First-principles data

crystal, space group, method, remark, ΔH_mix relative to Ba3Si6N2O12 (P-3) and Sr3Si6N2O12 (P-3) [meV per atom]
Ba2SrSi6N2O12, P3, PBE, doubtful: it includes the strain energy of another functional's geometry, 2.654